Computed values

| crystal | symmetry | system | functional | remark | result |
|---|---|---|---|---|---|
| RbDyS2 | R-3m | - | r2SCAN+rVV10 and r2SCAN | - | Fröhlich α (electrons) 1.96; polaron binding energy for electrons 69 meV; electron polaron effective mass 0.80 mₑ; α_h 2.34; E_b (hole polaron) 83 meV; hole polaron effective mass 1.3 mₑ |
| L12 PdCu3 | - | T = 600 K | r²SCAN | - | 100 × F_cubic/F_harmonic at classical thermal displacements 27; percentage share of four-phonon interactions in the scattering of heat-conducting phonons 19; wave-like tunneling share of κ_L in percent 8 |
| tantalum monoboride (TaB) | No. 63 | - | r²SCAN | - | a-axis CTE at 300 K 4.8 ppm/°C; thermal expansion coefficient along the b axis at 300 K 5.4 ppm/°C; c-axis CTE at 300 K 4.4 ppm/°C |
| beta-gallium(III) oxide | No. 12 | T = 300 K | r²SCAN | - | median MFP of heat-carrying phonons 72 nm; median group velocity of heat-carrying phonons 3.7 km/s; median relaxation time of heat-carrying phonons 18 ps |
| palladium selenite (PdSeO3) | No. 12 | - | r2SCAN + SOC | The undoped crystal's own electrons and holes change the coefficient by 10 μV/K or more up to 10¹⁸ per cm³ at 600 K and up to 10¹⁹ at 900 K, and the second set's often at heavier doping and lower temperature too. Those values, of which some even have their sign reversed, hang on the gap, and on giving electrons and holes the same relaxation time. r2SCAN usually makes a gap too narrow. HSE06 gives these bands a gap of 2.18 eV | thermoelectric power of the undoped crystal along its lowest-resistivity direction at 600 K 74 μV/K; thermoelectric power of the undoped crystal along its lowest-resistivity direction at 900 K 67 μV/K; Seebeck coefficient α without doping (second most conductive axis, T = 600 K) -492 μV/K; Seebeck coefficient α without doping (second most conductive axis, T = 900 K) -368 μV/K; Seebeck coeff. (intrinsic, 3rd most conductive direction, 600 K) -472 μV/K; Seebeck coeff. (intrinsic, 3rd most conductive direction, 900 K) -362 μV/K |
| HgZnTe2 | No. 115 | - | HSE06 + SOC | - | intrinsic carrier density at 600 K 7.1e+15 cm^-3; intrinsic carrier density at 900 K 1.4e+17 cm^-3 |
| CoAl6Ge2 | P-62m | - | r²SCAN | - | maximum phonon energy 46 meV |
| BiP3O9 | P21/c | at 300 K | r²SCAN | - | lattice thermal conductivity along the a axis within a single 100 nm grain 1.1 W/m·K; κ_L ∥ b (within one 100 nm grain) 1.6 W/m·K; intragranular κ_lat along the c axis (grain size 100 nm) 1.1 W/m·K |